Calculated properties

| formula | space group | system | functional | remark | result | experimental value |
|---|---|---|---|---|---|---|
| Sc4P3Se | Pm-3m | - | BEEF-vdW | - | density of electronic states g(E) within roughly 0.2 eV on either side of the Fermi level 0.220 states/eV per atom; G_Hill 64.50 GPa; E_VRH 157.1 GPa; second-order elastic constant C11 212.7 GPa; second-order elastic constant C12 32.87 GPa; second-order elastic constant C44 51.52 GPa | - |
| CaLaPdZn | Amm2 | - | TPSS | - | density of electronic states g(E) within roughly 0.2 eV on either side of the Fermi level 0.755 states/eV per atom; avg. Fermi velocity vF 3.294 10⁵ m/s | - |
| YAu2Ga2 | I4/mmm | - | r²SCAN+SOC | - | density of electronic states g(E) within roughly 0.2 eV on either side of the Fermi level 0.441 states/eV per atom | - |
| LaAl2Si2 | P-3m1 | - | r²SCAN-L | - | density of electronic states g(E) within roughly 0.2 eV on either side of the Fermi level 0.386 states/eV per atom | - |
| CaPdAg4 | F-43m | - | vdW-DF2 | - | density of electronic states g(E) within roughly 0.2 eV on either side of the Fermi level 0.308 states/eV per atom | - |
| VNbP2 | Pmc2_1 | - | DFT-HSE06 | - | density of electronic states g(E) within roughly 0.2 eV on either side of the Fermi level 0.263 states/eV per atom | - |
| Ti7Ge | Pm-3 | cell parameters taken from V7Ge | DFT (LDA) | - | density of electronic states g(E) within roughly 0.2 eV on either side of the Fermi level 1.416 states/eV per atom | - |
| Sc2SeS | P6_3/mmc | - | DFT-HSE06 | - | density of electronic states g(E) within roughly 0.2 eV on either side of the Fermi level 0.265 states/eV per atom; energy relative to the R3m phase -23.31 meV per atom | - |
| Y2ZnNi3 | R-3m | - | DFT-r2SCAN | - | density of electronic states g(E) within roughly 0.2 eV on either side of the Fermi level 0.668 states/eV per atom | - |
| V5Ni | Cmmm | at a pressure of 6 GPa | rev-vdW-DF2 | - | density of electronic states g(E) within roughly 0.2 eV on either side of the Fermi level 1.206 states/eV per atom | - |
| Lu2Pd2Si | Immm | - | WC | doubtful | density of electronic states g(E) within roughly 0.2 eV on either side of the Fermi level 0.624 states/eV per atom | - |
| MnP-type NiSi | Pnma | -3% uniaxial strain along [001] | BEEF-vdW | - | density of electronic states g(E) within roughly 0.2 eV on either side of the Fermi level 0.255 states/eV per atom; energy difference ΔE with respect to the unstrained lattice 3.756 meV per atom; uniaxial stress (tension positive) -3.293 GPa | - |
| PtAg2Cu3 | P-6m2 | - | DFT-PBEsol | - | density of electronic states g(E) within roughly 0.2 eV on either side of the Fermi level 0.328 states/eV per atom; G_Hill 54.86 GPa; E_VRH 147.9 GPa; second-order elastic constant C11 257.4 GPa; second-order elastic constant C12 136.8 GPa; second-order elastic constant C13 104.4 GPa | - |
| PtRuCuAl3 | Pmm2 | - | r²SCAN+SOC | - | density of electronic states g(E) within roughly 0.2 eV on either side of the Fermi level 0.551 states/eV per atom | - |
| ZrRh2Li | P4/mmm | sheared by +1.2% between the [110] and [001] axes | DFT-r2SCAN | - | density of electronic states g(E) within roughly 0.2 eV on either side of the Fermi level 0.434 states/eV per atom; avg. Fermi velocity vF 5.329 10⁵ m/s; energy difference ΔE with respect to the unstrained lattice 0.441 meV per atom; shearing stress 0.792 GPa | - |
| Pt4SiP | R-3m | cell parameters taken from Rh4SiP | DFT-PBEsol | - | density of electronic states g(E) within roughly 0.2 eV on either side of the Fermi level 0.736 states/eV per atom; Drude plasma energy ħω_p averaged over directions 6.068 eV; unscreened plasma energy in the basal plane 6.063 eV; intraband plasma energy for polarisation parallel to the c axis 6.078 eV; (ρλ)_avg over directions 7.664 10⁻¹⁶ Ω m²; basal-plane ρλ 7.617 10⁻¹⁶ Ω m² | - |
| SrCaCu2Si2 | P4mm | - | DFT-r2SCAN | - | density of electronic states g(E) within roughly 0.2 eV on either side of the Fermi level 0.441 states/eV per atom; Drude plasma energy ħω_p averaged over directions 4.267 eV; unscreened plasma energy in the basal plane 5.091 eV; intraband plasma energy for polarisation parallel to the c axis 1.668 eV; (ρλ)_avg over directions 15.91 10⁻¹⁶ Ω m²; basal-plane ρλ 11.26 10⁻¹⁶ Ω m² | - |
| Ba3GeN | Pm-3m | - | DFT-r2SCAN | - | density of electronic states g(E) within roughly 0.2 eV on either side of the Fermi level 1.399 states/eV per atom; Drude plasma energy ħω_p averaged over directions 2.830 eV; (ρλ)_avg over directions 16.22 10⁻¹⁶ Ω m² | - |
| Cu3SbS4 | P-43m | +1.2% uniaxial strain along [111] | r²SCAN+rVV10 | - | density of electronic states g(E) within roughly 0.2 eV on either side of the Fermi level 0.230 states/eV per atom | - |
| PdPt2Pb2 | R-3m | - | DFT (LDA) | - | density of electronic states g(E) within roughly 0.2 eV on either side of the Fermi level 0.594 states/eV per atom | - |
| Mg4PtAgGe2 | P-6m2 | - | DFT-PBEsol | - | density of electronic states g(E) within roughly 0.2 eV on either side of the Fermi level 0.364 states/eV per atom | - |
| NiNb | P2_1/m | - | DFT-HSE06 | - | density of electronic states g(E) within roughly 0.2 eV on either side of the Fermi level 0.778 states/eV per atom; avg. Fermi velocity vF 3.685 10⁵ m/s; G_Hill 66.70 GPa; E_VRH 180.4 GPa; isotropic Poisson ratio (VRH) 0.353; longitudinal wave velocity of the polycrystalline aggregate 5.709 km s⁻¹ | NiNb (amorphous): Young's modulus = 132 GPa (298 K) |
| Cu5In | C2/m | - | LDA (VWN) | - | density of electronic states g(E) within roughly 0.2 eV on either side of the Fermi level 0.312 states/eV per atom | - |
| TiWInC | P6_3mc | - | DFT-r2SCAN | - | density of electronic states g(E) within roughly 0.2 eV on either side of the Fermi level 0.389 states/eV per atom | - |